Zr2Ni2Si3 in No. 63 (compare: mixture) was studied in RPBE against the same mixture relaxed again, where its RPBE reaction energy for formation from the competing phases equals 40 meV atom⁻¹. Li3Ni4Ge2 in No. 164 (compare: mixture) was studied in RPBE against the same mixture relaxed again, where its RPBE reaction energy for formation from the competing phases equals 11 meV atom⁻¹. Within RPBE against the same mixture relaxed again, Ga2Hf5N3 in No. 166 (compare: mixture) is found to have a RPBE reaction energy for formation from the competing phases of 13 meV atom⁻¹. Ba3Ga3N5 in No. 15 (compare: mixture) was studied in RPBE against the same mixture relaxed again, where its RPBE reaction energy for formation from the competing phases equals 1 meV atom⁻¹. Hf5BN4 in I4/m (compare: mixture) was studied in RPBE against the same mixture relaxed again, where its RPBE reaction energy for formation from the competing phases equals 1 meV atom⁻¹. Cu2GeTe3 in No. 44 (compare: mixture) was studied in RPBE against the same mixture relaxed again, where its RPBE reaction energy for formation from the competing phases equals 11 meV atom⁻¹. Within RPBE against the same mixture relaxed again, Pa4Al3 in No. 191 (compare: mixture) is found to have a RPBE reaction energy for formation from the competing phases of 23 meV atom⁻¹. Hf5NiSn3 in No. 193 (compare: mixture) was studied in RPBE against the same mixture relaxed again, where its RPBE reaction energy for formation from the competing phases equals 29 meV atom⁻¹. Within RPBE against the same mixture relaxed again, BaIn2Sb4 in Pnma (compare: mixture) is found to have a RPBE reaction energy for formation from the competing phases of 29 meV atom⁻¹. Th5OsPt4 in No. 87 (compare: mixture) was studied in RPBE against the same mixture relaxed again, where its RPBE reaction energy for formation from the competing phases equals 0.0 meV atom⁻¹. Ti5MoN6 in No. 12 (compare: mixture) was studied in RPBE against the same mixture relaxed again, where its RPBE reaction energy for formation from the competing phases equals 36 meV atom⁻¹. ordered Hf0.875Ti0.125O2 in No. 225 (compare: mixture) was studied in RPBE against the same mixture relaxed again, where its RPBE reaction energy for formation from the competing phases equals 149 meV atom⁻¹.